DFT results

SevenNet-0 (machine-learned potential) predicts that Ge$_3$As$_4$ (Fd-3m, cubic) (remark: without LO-TO splitting) has a top zone-centre optical mode of 206 cm⁻¹.

PET-MAD-S 1.6 (machine-learned potential) gives InGaAlN$_3$ (P3m1, trigonal) an average volume per atom of 12.4 Å³/atom.

LDA (VWN) predicts that Hf3C2 (P63/mmc) (at 1.5 GPa) has a density of states N(E) averaged over approximately E$_F$ ± 0.2 eV of 0.264 states/eV per atom.

DFT (PBEsol) gives Ti$_3$Si$_5$C$_8$ (P-4, tetragonal) (lattice parameters set to Zr$_3$Si$_5$C$_8$ values) a theoretical direct band gap of 1.053 eV.

DFT (PBE) predicts that In2ScAlO4 (P-3m1) (remark: without LO-TO splitting) has a top zone-centre optical mode of 603 cm⁻¹.

LDA (VWN) predicts that YRu3AlSi (P63/mmc) has a density of states N(E) averaged over approximately E$_F$ ± 0.4 eV of 0.977 states/eV per atom.

DFT (PBEsol) gives V$_2$AuGa (P4/mmm, tetragonal) (remark: doubtful) a density of states N(E) averaged over approximately E$_F$ ± 0.2 eV of 0.893 states/eV per atom and an average v$_F$ of 2.477 10⁵ m/s.

HSE06@PBE predicts that a nanosheet of Sn$_2$GeSe$_6$ (biaxially strained in plane by +1.5%) has a theoretical direct band gap of 1.474 eV.

vdW-DF-cx gives NbVN$_2$ (P-6m2, hexagonal) a theoretical band gap of 0.00 eV.

GW (G0W0@PBEsol) predicts that wurtzite ZnS (+2.25% strain applied along the [0001] axis) has a theoretical direct band gap of 3.233 eV. As measured, unstrained ZnS (2H, P63mc) has a band gap of 3.91 eV (2 K, gap at Gamma).

LDA (VWN) predicts that Ba$_2$ZrPbO$_6$ (P4/mmm, tetragonal) has a harmonic mean of the directional hole effective masses of 0.867 mₑ.

DFT (PBEsol) predicts that NiSi2 (Fm-3m) (+1.5% biaxial strain in the (001) plane) has a lowest q = 0 optical phonon frequency ν$_{opt}$ (minus sign if imaginary) of 301.9 cm⁻¹.

PET-OMAD-S (machine-learned potential) predicts that Ca$_3$Pb$_3$Nb$_4$S$_{16}$ (C2/m, monoclinic) (remark: without LO-TO splitting) has a top zone-centre optical mode of 476 cm⁻¹.

rev-vdW-DF2 gives AlO₆Sb₂Ti (Pmm2, no. 25) a density of states N(E) averaged over approximately E$_F$ ± 0.2 eV of 0.195 states/eV per atom, a spin polarization near the Fermi level of 57.10 % and a highest spin moment of any atom of 0.534 μ_B.

DFT (PBE) gives Fe$_4$AuC$_2$P (I4/mcm, tetragonal) a cell parameter a of 5.316 Å and a c-axis length of 12.18 Å.

MACE-MPA-0 (machine-learned potential) predicts that HfZr3Se8 (P-43m) (remark: without LO-TO splitting) has a top zone-centre optical mode of 215 cm⁻¹.

DFT (PBE) gives a nanosheet of CdSiSeTe$_2$ (uniaxial ΔL/L$_0$ = +0.5% along the in-plane direction orthogonal to a shortest lattice vector) a strain energy of -0.014 meV atom⁻¹ and a σ$_{2D}$ (uniaxial, tensile positive) of 0.107 N/m.

r²SCAN+D3(BJ) predicts that matlockite-type BiOI has a theoretical direct band gap of 2.201 eV. Experiment gives it a smallest direct gap of 1.94 eV (298 K, optical absorption).

DFT (PBE) predicts that B20 MnSi (P2$_1$3, cubic) (+2% strain applied along the [110] axis) has a mass per unit volume of 5.872 g/cm³, a nearest-neighbor distance averaged over all atoms of 2.294 Å, a minimum distance from Si to its nearest neighbors of 2.281 Å, a longest Si–neighbour distance in the first coordination sphere of 2.855 Å and an average lateral strain of -0.432 %. Experiment gives unstrained MnSi (P213) a density of 5.9 g/cm³ (given as specific gravity).

DFT (r2SCAN) gives GeHfCSn (P3m1, trigonal) a mass per unit volume of 8.110 g/cm³, a nearest-neighbor distance averaged over all atoms of 2.256 Å, a cell parameter a of 3.417 Å, a c-axis length of 7.730 Å and a mean radius of the first coordination shell around the hafnium site of 2.103 Å.

DFT (PBEsol) predicts that Lu$_4$PtCd (F-43m, cubic) has a formation enthalpy of -0.59 eV per atom.

MACE-MPA-0 (machine-learned potential) predicts that BaZnCd2O4 (P4/mmm) (remark: without LO-TO splitting) has a top zone-centre optical mode of 556 cm⁻¹.

AM05 gives double perovskite La$_2$CrFeO$_6$ (R-3, rhombohedral) (remark: not the ground state) a density of states N(E) averaged over approximately E$_F$ ± 0.2 eV of 0.659 states/eV per atom, a spin polarization near the Fermi level of 13.10 % and a highest spin moment of any atom of 3.818 μ_B.

DFT (PBE) gives TiTaMo$_2$ (Fm-3m, cubic) a bulk modulus B$_0$ of 200 GPa.